DFT (LDA) gives Sc4PtAu2Zn (R-3m) an electronic density of states near the Fermi level (within about 0.4 eV) of 0.770 states/eV per atom. DFT (LDA) gives Sr4Sn2Bi5 (P2/m) an electronic density of states near the Fermi level (within about 0.4 eV) of 0.470 states/eV per atom. mTASK predicts that a neutral Sc-on-vanadium antisite (Sc_V) in ScV4Al8 (I4/mmm) (26-atom supercell) (remark: doubtful: the cells may be in different spin or electronic states, so their differences needn't come from the stated change) has an electronic density of states near the Fermi level (within about 0.4 eV) of 0.453 states/eV per atom. DFT-PBEsol predicts that Hf2Zr2C3O (R-3m) has an electronic density of states near the Fermi level (within about 0.4 eV) of 0.285 states/eV per atom.